Formula; Case; Method; Remark; Mean energy of the second-lowest majority-spin Hf d level in the conduction band above the valence band edge [eV]; Bottom of the second-lowest majority-spin Hf d level in the conduction band above the valence band edge [eV]; E_top of the second-lowest majority-spin Hf d conduction-band level − E_VBM [eV]; Occupation of the second-lowest majority-spin Hf d level in the CB [%]; Hf weight of the second-lowest majority-spin Hf d level in the CB [%]
InAs (F-43m) with Hf on 3.12% of the In sites (5.6×10²⁰ cm⁻³); periodic array of neutral dopants, at the undoped r2SCAN+rVV10 lattice, no spin-orbit coupling; LAK on r²SCAN geometries; "not checked against measurements; dopant states pin the Fermi level, so the carrier count is an estimate"; 2.36; 2.28; 2.54; 0.0; 31